r2SCAN predicts that ordered Hg0.5Zn0.5Se [R3m] (remark: doubtful: the gap is so narrow that the bands may be crossed or inverted) has a calculated band gap of 0.10 eV.
HSE06+D3 predicts that Zr3S2Se4 [R3] (at 1 GPa) has a calculated band gap of 1.14 eV.
DD-RSH-CAM predicts that Ga2AlSb3 [C2221] has a calculated band gap of 1.09 eV.
HSE06 predicts that TaNb2W2Ru [Cmmm] has a calculated band gap of 0.00 eV.
GW (G0W0@r2SCAN) predicts that MgZnCdSnSe4 [I-4] has a calculated band gap of 1.91 eV.
HSE12s predicts that barium hexafluoroplumbate(IV) [R-3] has a calculated band gap of 5.77 eV.
HSE06 gives magnesium carbodiimide [R-3m] (+2% [0001] uniaxial strain) a calculated band gap of 4.85 eV.
HSE06 predicts that Si2SO3 [C2] has a calculated band gap of 6.12 eV.
HSE06 predicts that VMoSi4 [C2/m] has a calculated band gap of 0.00 eV.
HSE06+D3(BJ) gives HfNAt [Pmmn] a calculated band gap of 1.95 eV.
vdW-DF-cx predicts that TiTaGaAl [Pmmm] has a calculated band gap of 0.00 eV.
HSE06+D3 gives Sc2Br4ICl [Cm] a calculated band gap of 3.84 eV.
evGW@r2SCAN predicts that InGa5Sb6 [R3] has a calculated band gap of 0.63 eV.
r2SCAN predicts that InGa2AsSb2 [P3m1] ((10-10) biaxial strain, ε = -4.5%) has a calculated band gap of 0.00 eV.
Experiment gives unstrained TaSi0.5Ge1.5 (alloy) a band gap of 0 eV (metallic, no gap). HSE06 predicts that ordered TaSi0.5Ge1.5 [Cm] (in the unit cell of Mo2SiGe3) has a calculated band gap of 0.00 eV.
DD-RSH-CAM predicts that Ba3SrNb2O9 [P-3m1] (+3% uniaxial strain along [11-20], other dimensions held) has a calculated band gap of 5.64 eV.